FeIr2NbO8 in No. 44; DFT (LDA); near-Fermi-level density of states (DOS, window half-width ≈ 0.4 eV) 0.446 states/eV per atom; spin polarisation near the Fermi level -20.46 %; highest spin moment of any atom 0.787 Bohr magnetons
ordered WSnS2.5Te1.5 in No. 156, (0001) in-plane biaxial strain of +1%; LAK; near-Fermi-level density of states (DOS, window half-width ≈ 0.4 eV) 0.219 states/eV per atom